aminated m-HfO2(001) slab carrying bridge-bonded NH2 (3.8 nm⁻²) and bridge-bonded OH (3.8 nm⁻²), reaction O-H* + MoCl5 → O-MoCl4* + HCl, supercell area 1.06 nm², p_gas = 10 Pa; transition-state theory on r2SCAN+rVV10 (remark: this method missed its lab check on sticking probabilities; the slab has a lower form; with estimated vibrations); log10 of the backward rate constant (s⁻¹) at 250 °C: 10.9; log10 of the fraction of impinging molecules that react at 250 °C: 0.0